Calculated properties

At the r²SCAN level, the Nb-Mo compound Nb₂Mo₃ (I4/mmm, No. 139) shows a mean Nb Bader volume of 15.0 Å^3 and a mean Mo Bader volume of 17.5 Å^3. At the r²SCAN+rVV10 level, potassium copper phosphide (K₅CuP₂) (R3̄m, No. 166) shows a hull distance of 0.0 meV atom⁻¹, an E_coh per atom of 2.38 eV per atom and a crystal density of 2.35 g/cm^3.